DFT results

## amorphous In-Ga-Zn oxide (In:Ga:Zn = 2:1:3), Zn atom (bonded to 4 O at 1.92 to 2.08 Å), defect-free, quenched sample 4
DFT-r2SCAN results
remark: such values missed their lab check; a learned potential made the glass
⁶⁷Zn quadrupole coupling C_Q (eQV_zz/h): 20.3 MHz
quadrupole asymmetry parameter η: 0.84

## a-GaZnO (Ga:Zn = 1:1), Zn atom (bonded to 3 O; to 5 O without the defect; 2.79 Å from the defect) at an O vacancy holding two H (charge +2; as one H on metal and a hydroxyl; the missing O was bonded to 2 Ga and 1 Zn; nearest metals Ga at 1.8 Å, Zn at 2.2 Å, Ga at 2.9 Å, Zn at 3.1 Å and Ga at 3.2 Å)
DFT-r2SCAN results
remark: such values missed their lab check; a learned potential made the glass
⁶⁷Zn quadrupole coupling C_Q (eQV_zz/h): 54.2 MHz
quadrupole asymmetry parameter η: 0.25

## a-GaZnO (Ga:Zn = 1:5), Zn atom (bonded to 4 O at 1.92 to 2.08 Å) (the lower in coupling of 2 such), defect-free, quenched sample 6
DFT-r2SCAN results
remark: such values missed their lab check; a learned potential made the glass
⁶⁷Zn quadrupole coupling C_Q (eQV_zz/h): 22.4 MHz
quadrupole asymmetry parameter η: 0.60

## amorphous In-Ga-Zn-O (In:Ga:Zn = 2:1:2), Zn atom (bonded to 4 O; 3.81 Å from the defect) at interstitial H (charge -1; as a hydroxyl; nearest metals Zn at 2.6 Å, In at 2.6 Å, In at 2.9 Å, In at 2.9 Å and In at 3.0 Å)
LAK on r2SCAN geometries results
remark: such values missed their lab check; a learned potential made the glass; it may ionize in a larger cell; metals trap two of the electrons, and in HSE06 such forms are almost never as stable as charge +1
⁶⁷Zn quadrupole coupling C_Q (eQV_zz/h): -23.5 MHz

## amorphous In-Ga-Zn-O (In:Ga:Zn = 1:1:4), Zn atom (bonded to 4 O; 3.30 Å from the defect) at an O vacancy (charge 0; the missing O was bonded to 2 Ga and 2 Zn; nearest metals Ga at 1.5 Å, Ga at 1.6 Å, Zn at 2.5 Å, Zn at 2.8 Å and Zn at 3.3 Å)
HSE06 on r2SCAN geometries results
remark: such values missed their lab check; a learned potential made the glass; includes a lasting rearrangement of the glass
⁶⁷Zn quadrupole coupling C_Q (eQV_zz/h): -19.7 MHz

## amorphous In-Ga-Zn-O (In:Ga:Zn = 1:3:6), Zn atom (bonded to 4 O; 2.37 Å from the defect) at interstitial H (charge +1; as a hydroxyl; nearest metals Zn at 2.4 Å, Zn at 2.4 Å, Zn at 2.5 Å, Ga at 2.6 Å and Zn at 2.6 Å)
LAK on r2SCAN geometries results
remark: such values missed their lab check; a learned potential made the glass
⁶⁷Zn quadrupole coupling C_Q (eQV_zz/h): 26.7 MHz

## amorphous In-Ga-Zn-O (In:Ga:Zn = 5:1:6), Zn atom (bonded to 5 O at 1.98 to 2.47 Å), defect-free, quenched sample 6
DFT-r2SCAN results
remark: such values missed their lab check; a learned potential made the glass
⁶⁷Zn quadrupole coupling C_Q (eQV_zz/h): -22.6 MHz
quadrupole asymmetry parameter η: 0.77

## amorphous In-Zn oxide (In:Zn = 1:3), Zn atom (bonded to 4 O at 1.92 to 2.04 Å) (the higher in coupling of 2 such), defect-free, quenched sample 7
HSE06 on r2SCAN geometries results
remark: such values missed their lab check; a learned potential made the glass
⁶⁷Zn quadrupole coupling C_Q (eQV_zz/h): -19.3 MHz

## amorphous InGaZnO4 of low density (5.53 g/cm³), Zn atom (bonded to 4 O; to 5 O without the defect; 2.76 Å from the defect) at interstitial H (charge +1; as a hydroxyl; nearest metals Zn at 2.4 Å, Ga at 2.7 Å, Zn at 2.8 Å, Ga at 2.8 Å and Zn at 2.9 Å)
HSE06 on r2SCAN geometries results
remark: such values missed their lab check; a learned potential made the glass
⁶⁷Zn quadrupole coupling C_Q (eQV_zz/h): 30.1 MHz

## a-GaZnO (Ga:Zn = 1:2), Zn atom (bonded to 4 O; 3.53 Å from the defect) at an O vacancy holding one H (charge +1; as H on metal; the missing O was bonded to 1 Ga and 2 Zn; nearest metals Ga at 1.8 Å, Zn at 1.9 Å, Zn at 2.6 Å, Zn at 3.4 Å and Ga at 3.4 Å)
LAK on r2SCAN geometries results
remark: such values missed their lab check; a learned potential made the glass
⁶⁷Zn quadrupole coupling C_Q (eQV_zz/h): 17.7 MHz

## amorphous In-Ga-Zn-O (In:Ga:Zn = 1:3:2), Zn atom (bonded to 4 O; to 5 O without the defect; 2.50 Å from the defect) at an O vacancy (charge 0; the missing O was bonded to 1 In, 1 Ga and 2 Zn; nearest metals In at 1.5 Å, Zn at 1.8 Å, Ga at 2.0 Å, Zn at 2.5 Å and Ga at 3.6 Å)
DFT-r2SCAN results
remark: such values missed their lab check; a learned potential made the glass
⁶⁷Zn quadrupole coupling C_Q (eQV_zz/h): 20.2 MHz
quadrupole asymmetry parameter η: 0.09

## a-GaZnO (Ga:Zn = 2:1), Zn atom (bonded to 4 O; 3.50 Å from the defect) at an O vacancy holding one H (charge -1; as H on metal; the missing O was bonded to 2 Ga and 2 Zn; nearest metals Ga at 1.6 Å, Ga at 2.1 Å, Zn at 2.4 Å, Zn at 3.3 Å and Zn at 3.4 Å)
DFT-r2SCAN results
remark: such values missed their lab check; a learned potential made the glass; metals trap two of the electrons; includes a lasting rearrangement of the glass; the sign means little, as η is near 1
⁶⁷Zn quadrupole coupling C_Q (eQV_zz/h): 14.1 MHz
quadrupole asymmetry parameter η: 0.99